Computed values

| compound | symmetry | system | method | remark | result |
|---|---|---|---|---|---|
| BaCs<sub>2</sub>I<sub>4</sub> | C2/m | - | PBEsol | - | bulk modulus 10 GPa |
| Ti$_{3}$MoIr | Cmcm | - | PBEsol | - | density of states within about 0.2 eV of the Fermi level 1.001 states/eV per atom; shear modulus (Hill average) 80.48 GPa; Young's modulus (Hill average) 210.9 GPa; Poisson's ratio (Hill average) 0.310; longitudinal speed of sound in a polycrystal 5.541 km/s; transverse speed of sound in a polycrystal 2.907 km/s |
| AlGa<sub>5</sub>Mn<sub>6</sub>(010) surface | Cmmm | 5.7 Å thick film | r²SCAN | - | work function 4.35 eV |
| HfSe<sub>8</sub>Zr<sub>3</sub> | R-3m | atomically thin sheet, 1L | rVV10 | - | ionization energy 5.73 eV |
| Bi<sub>2</sub>S<sub>3</sub>Sb<sub>2</sub>Te<sub>3</sub> | Pm | - | r²SCAN+D3(BJ) | - | hole mass (harmonic mean over directions) 0.222 m_e |
| BaGe<sub>3</sub>Pt(100) surface | I4mm | 6.8 Å thick film | BEEF-vdW | doubtful: it includes the strain energy of another functional's geometry | surface energy 0.69 J/m2 |
| Sn2Pb3SeTe4 | I4/mmm | - | r²SCAN | - | volume 32.8 Å³/atom |
| RhCo4 | I4/mmm | (001) surface, 8.7 Å film | LDA | - | work function 4.38 eV |